Computed values

compound; symmetry; theory; shear modulus G [GPa]; Young's modulus E [GPa]
BaCo2P2; I4/mmm; DFT (r2SCAN); 54; 135
GeSi3C4; P-43m; r²SCAN+rVV10; 191; 445
K₂SbOF₅; Cm, #8; r²SCAN+rVV10; 17; 45
Nb₇C₆; C2/m, #12; DFT (r2SCAN); 171; 420
Ba₂SrGe₂Si₂Se; Ima2, #46; r²SCAN+rVV10; 24; 60
Cu₆AuO₈; P2/m, #10; DFT (r2SCAN); 25; 70
BaMgCu; P4/nmm; DFT (r2SCAN); 8; 21
ordered BeTe₀.₅Se₀.₅; Pmc2₁, #26; r²SCAN+rVV10; 48; 118
Heusler Fe₂VGa; -; r²SCAN+rVV10; 100; 250
ordered Cs₁.₅K₁.₅Ba₂TaO₆; F222, #22; r²SCAN+rVV10; 32; 83
Co3Ni4ZnGa4; P4/mmm; DFT (r2SCAN); 58; 157
tantalum digermanide; Fddd, #70; DFT (r2SCAN); 93; 233
CsTa₁₄W₂Si₁₆N₄₀; C2, #5; DFT (r2SCAN); 47; 118
AcZr₂N₃; P6₃mc, #186; DFT (r2SCAN); 118; 295
Ti₄SiB₇; P3̄m1, #164; DFT (r2SCAN); 213; 489
Sc₆Se₅S; C2/m, #12; DFT (r2SCAN); 51; 128
Sr₂FeCrO₈; P1̄, #2; DFT (r2SCAN); 28; 73
Ba3SnO; Imma; r²SCAN+rVV10; 27; 66
indium tungstate; P2₁3, #198; DFT (PBEsol); 22; 55
V₂GeP₃; Cm, #8; DFT (r2SCAN); 97; 235
ordered Sn₀.₁Si₀.₉; I4̄, #82; DFT (r2SCAN); 62; 152
Ti₂Ir₂PtZn; C2/m, #12; DFT (PBEsol); 102; 267
Bi₄W₂TeO₁₅; P1, #1; r²SCAN+U; 59; 142
CsYTe₂; R3̄m, #166; r²SCAN+rVV10; 18; 46
Ca₃LaFe₈As₈; P222, #16; DFT (r2SCAN); 24; 65
BeAl₂C₂; I4̄2d, #122; DFT (r2SCAN); 158; 365
IrPb; P63/mmc; DFT (PBEsol); 50; 136
AlZr₂O₄(AsO₄); I4̄, #82; DFT (r2SCAN); 93; 246
Y₃Ge₄SiBr; Pmmn, #59; r²SCAN+rVV10; 47; 113
Li₃LaN₂; P3̄m1, #164; DFT (r2SCAN); 67; 164
LaGaF; R3̄m, #166; r²SCAN+rVV10; 51; 127
Pt3AgSn4; Cmce; DFT (r2SCAN); 41; 110